Calculated properties

At the DFT (PBEsol) level, Hf1 Nb1 O8 Ti2 (P422) shows a net magnetic moment of 0.08 μB/atom.
According to PBE0, CdCl2-type nickel(II) chloride has a net magnetic moment of 0.67 μB/atom.
According to DFT (PBEsol), Ag2 Ce1 Mg4 Pt1 (R-3m) (under uniaxial strain of -1.5% in the [11-20] direction) has a net magnetic moment of 0.13 μB/atom.
According to r2SCAN meta-GGA, Mn1 Nb1 O6 Y1 (P312) has a net magnetic moment of 0.33 μB/atom.
According to r2SCAN meta-GGA, Al1 Cu3 O8 V3 (C2/m) has a net magnetic moment of 0.07 μB/atom.
According to PBE+U, Ca1 Cu1 F6 Fe1 (P-31c) has a net magnetic moment of 0.00 μB/atom.
According to DFT (PBEsol), Nb3VO8 (Cmmm) (-1% uniaxial strain along [010]) (remark: not the ground state) has a net magnetic moment of 0.26 μB/atom.
At the DFT (PBE) level, Cr1 N3 Ti1 Zr1 (Imm2) (-2% biaxial strain parallel to (001)) shows a net magnetic moment of 0.36 μB/atom.